PBEsol gives Rb2ZnAsH (space group P21/m) a mean electron mass of 0.36 electron masses.

optB88-vdW predicts that C15 TiCo2 has a density of states within about 0.4 eV of the Fermi level of 1.422 states/eV per atom.

r²SCAN predicts that the point defect V(Au)[0] (site 1 of 2) in Pd12Au3Bi (space group P4/mmm) (32-atom supercell, elemental reference states) has a defect formation energy of 1.69 eV.

r2SCAN+SOC gives the LiSnS2 (10-10) surface (space group R-3m) (8.7 Å thick layer) (remark: doubtful: it includes the strain energy of another functional's geometry) a surface energy of 0.31 J/m².